compound & case & method & remark & stable charge with the Fermi level at the VBM of amorphous InGaZnO4 [e] & stable charge with the Fermi level at the CBM of amorphous InGaZnO4 [e] \\
\hline
defect complex of Fe_Ga and H near the interface of amorphous HfO$_2$ on amorphous InGaZnO$_4$ & at a depth of 2.9 Å in amorphous InGaZnO$_4$ from interface 1 & HISS & one site in one model; shallow levels aren't counted & 2 & 0.00 \\
Ga on Si's site near the interface of amorphous SiO2 on amorphous InGaZnO4 & 5.7 Å into the amorphous SiO2 from interface 2, at a site bonded to 4 O & TASK & one site in one model; shallow levels aren't counted & 1 & -1 \\
N replacing O near the interface of an amorphous Al$_2$O$_3$ layer on amorphous InGaZnO$_4$ & distance to interface 2 = 5.2 Å, in a-Al$_2$O$_3$, Al coordination number 3 & r²SCAN & one site in one model; shallow levels aren't counted; a nearby site is lower; a lower state of another sort isn't counted; includes a wider rearrangement of the stack; a more oxidized form may be more stable & 5 & 0.00 \\